orthorhombic HoRuSi in Pnma
functional: DFT (r2SCAN)
remark: metallic, and in good metals electrons carry most of the heat
κ_e (Wiedemann–Franz, 300 K): 10 W/m-K
Pugh's ductility index (B/G): 2.49
longitudinal sound velocity: 4.88 km/s
transverse acoustic velocity: 2.49 km/s
average sound velocity: 2.79 km/s
θ_D: 320 K
lower limit of lattice thermal conductivity: 0.81 W/m-K

monoclinic Sr2Pt2Sn3 in C2/m
functional: DFT (r2SCAN)
E_f: -0.75 eV atom⁻¹

graftonite iron(II) orthophosphate
functional: r²SCAN+U
hull distance: 15 meV/atom
ρ: 3.92 g/cm^3
lab value: Fe3(PO4)2 (sarcopside, P21/c): density = 3.94 g/cm³ (calculated from X-ray cell)

cubic MgCoRhGa in F-43m
functional: DFT (r2SCAN)
mean Bader basin volume V_Bader of Mg: 4.9 Å³
mean Bader basin volume V_Bader of Co: 14.7 Å³
mean Bader basin volume V_Bader of Rh: 20.8 Å³
mean Bader basin volume V_Bader of Ga: 13.4 Å³